Simulation summary

Calculations on rhombohedral GaBAs$_{2}$ [R3m, No. 160] (under an applied pressure of 5 GPa) with PBEsol on HSE06 bands+SOC yield a one-third of the trace of the electron mobility tensor at 300 K of 374.9 cm² V⁻¹ s⁻¹, a μ$_{e}$ in the basal plane at 300 K of 361.2 cm² V⁻¹ s⁻¹, a c-axis electron mobility at 300 K of 402.2 cm² V⁻¹ s⁻¹, a hole mobility at 300 K averaged over x, y and z of 1260 cm² V⁻¹ s⁻¹, an in-plane (ab) hole mobility at 300 K of 1614 cm² V⁻¹ s⁻¹ and a μ$_{h}$ along c at 300 K of 550.8 cm² V⁻¹ s⁻¹.
Calculations on cubic Ca$_{3}$BaTe$_{4}$ [Pm$\bar{3}$m, No. 221] with PBEsol on HSE06 bands+SOC yield a one-third of the trace of the electron mobility tensor at 300 K of 55.84 cm² V⁻¹ s⁻¹ and a hole mobility at 300 K averaged over x, y and z of 47.70 cm² V⁻¹ s⁻¹.
With PBEsol on HSE06 bands+SOC, we obtain for trigonal YKTe$_{2}$ [P$\bar{3}$m1, No. 164] a one-third of the trace of the electron mobility tensor at 300 K of 18.26 cm² V⁻¹ s⁻¹, a μ$_{e}$ in the basal plane at 300 K of 25.19 cm² V⁻¹ s⁻¹, a c-axis electron mobility at 300 K of 4.405 cm² V⁻¹ s⁻¹, a hole mobility at 300 K averaged over x, y and z of 61.50 cm² V⁻¹ s⁻¹, an in-plane (ab) hole mobility at 300 K of 83.39 cm² V⁻¹ s⁻¹ and a μ$_{h}$ along c at 300 K of 17.72 cm² V⁻¹ s⁻¹.
Calculations on rhombohedral TiSiC$_{2}$ [R3m, No. 160] (uniaxial strain ∥ [0001]: +1%) with PBEsol on HSE06 bands+SOC (remark: doubtful) yield a one-third of the trace of the electron mobility tensor at 300 K of 76.53 cm² V⁻¹ s⁻¹, an electron mobility parallel to the applied stress at 300 K of 61.20 cm² V⁻¹ s⁻¹ and a μ$_{n}$ (⊥ stress, avg., 300 K) of 84.20 cm² V⁻¹ s⁻¹.
With PBEsol on HSE06 bands+SOC, we obtain for orthorhombic Y$_{2}$S$_{2}$Se [Immm, No. 71] ([010], [100] shear strain component = +4.5%) a one-third of the trace of the electron mobility tensor at 300 K of 54.11 cm² V⁻¹ s⁻¹ and a hole mobility at 300 K averaged over x, y and z of 41.30 cm² V⁻¹ s⁻¹.
With PBEsol on HSE06 bands+SOC, we obtain for monoclinic hafnium trisulfide [P2$_{1}$/m, No. 11] (uniaxial strain ∥ [010]: -1.5%) a one-third of the trace of the electron mobility tensor at 300 K of 72.71 cm² V⁻¹ s⁻¹, an electron mobility parallel to the applied stress at 300 K of 133.3 cm² V⁻¹ s⁻¹, a μ$_{n}$ (⊥ stress, avg., 300 K) of 42.40 cm² V⁻¹ s⁻¹, a hole mobility at 300 K averaged over x, y and z of 38.12 cm² V⁻¹ s⁻¹, a 300 K mobility of holes in the loading direction of 81.48 cm² V⁻¹ s⁻¹ and an average hole mobility perpendicular to the stress at 300 K of 16.44 cm² V⁻¹ s⁻¹.
In experiments on unstrained CdS (P63mc), the electron mobility is 300 cm²/(V s) (298 K). With PBEsol on HSE06 bands+SOC, we obtain for rock-salt CdS [Fm-3m] (+0.5% uniaxial strain along [110]) (remark: doubtful: the k-mesh, or the interpolation on it, may be too coarse) a one-third of the trace of the electron mobility tensor at 300 K of 194.6 cm² V⁻¹ s⁻¹, an electron mobility parallel to the applied stress at 300 K of 201.9 cm² V⁻¹ s⁻¹ and a μ$_{n}$ (⊥ stress, avg., 300 K) of 191.0 cm² V⁻¹ s⁻¹.
Calculations on tetragonal GaInN$_{2}$ [P$\bar{4}$m2, No. 115] (+1% equibiaxial strain in (100)) with PBEsol on HSE06 bands+SOC yield a one-third of the trace of the electron mobility tensor at 300 K of 3284 cm² V⁻¹ s⁻¹, an average electron mobility in the strained plane at 300 K of 3239 cm² V⁻¹ s⁻¹, an electron drift mobility at 300 K, perpendicular to the strain plane of 3375 cm² V⁻¹ s⁻¹, a hole mobility at 300 K averaged over x, y and z of 170.8 cm² V⁻¹ s⁻¹, an average hole mobility in the strained plane at 300 K of 67.49 cm² V⁻¹ s⁻¹ and a μ$_{p}$ normal to the strained plane at 300 K of 377.4 cm² V⁻¹ s⁻¹.
With PBEsol on HSE06 bands+SOC, we obtain for tetragonal Sn$_{2}$GeSi [P$\bar{4}$m2, No. 115] (-1% equibiaxial strain in (001)) a one-third of the trace of the electron mobility tensor at 300 K of 12620 cm² V⁻¹ s⁻¹, an average electron mobility in the strained plane at 300 K of 11730 cm² V⁻¹ s⁻¹, an electron drift mobility at 300 K, perpendicular to the strain plane of 14410 cm² V⁻¹ s⁻¹, a hole mobility at 300 K averaged over x, y and z of 3041 cm² V⁻¹ s⁻¹, an average hole mobility in the strained plane at 300 K of 3392 cm² V⁻¹ s⁻¹ and a μ$_{p}$ normal to the strained plane at 300 K of 2339 cm² V⁻¹ s⁻¹.
Calculations on rhombohedral BeK$_{4}$P$_{2}$ [R$\bar{3}$m, No. 166] with PBEsol on HSE06 bands+SOC yield a one-third of the trace of the electron mobility tensor at 300 K of 74.07 cm² V⁻¹ s⁻¹, a μ$_{e}$ in the basal plane at 300 K of 77.29 cm² V⁻¹ s⁻¹ and a c-axis electron mobility at 300 K of 67.63 cm² V⁻¹ s⁻¹.
Calculations on monoclinic Al$_{2}$InScN$_{4}$ [C2/m, No. 12] (+1% equibiaxial strain in (001)) with PBEsol on HSE06 bands+SOC yield a one-third of the trace of the electron mobility tensor at 300 K of 163.8 cm² V⁻¹ s⁻¹, an average electron mobility in the strained plane at 300 K of 210.0 cm² V⁻¹ s⁻¹ and an electron drift mobility at 300 K, perpendicular to the strain plane of 71.36 cm² V⁻¹ s⁻¹.
Experiment gives ZnSiP2 (I-42d) an electron mobility of 100 cm²/(V s) (n-type, 1e17-1e18 cm-3). Calculations on chalcopyrite zinc silicon phosphide [I$\bar{4}$2d, No. 122] (-1% equibiaxial strain in (100)) with PBEsol on HSE06 bands+SOC yield a one-third of the trace of the electron mobility tensor at 300 K of 663.0 cm² V⁻¹ s⁻¹, an average electron mobility in the strained plane at 300 K of 568.2 cm² V⁻¹ s⁻¹ and an electron drift mobility at 300 K, perpendicular to the strain plane of 852.6 cm² V⁻¹ s⁻¹.